Calculated properties

formula	space group	system	theory	computed largest spacing between adjacent energy levels near the Fermi level [eV]	computed E_gap (HOMO-LUMO) [eV]
SnGeO4	Pnc2	neutral Sn vacancy, 24-atom cell	DFT (PBE)	0.688	0.000